Computed values

According to r2SCAN+U+rVV10, CuK2F4 [Cmce] has a bulk modulus K of 49 GPa. Experimentally, CuK2F4 (tetragonal) has a bulk modulus of 37.63 GPa (298 K, adiabatic, Hill average of measured single-crystal constants, Brillouin scattering).
According to DFT (r2SCAN), Fe15WP64 [P1] has a bulk modulus K of 145 GPa.
At the r2SCAN+rVV10 level, Pb2BiAsTe2 [C2/c] shows a bulk modulus K of 51 GPa.
According to r2SCAN+U+rVV10, SrMn2F6 [Pnma] has a bulk modulus K of 80 GPa.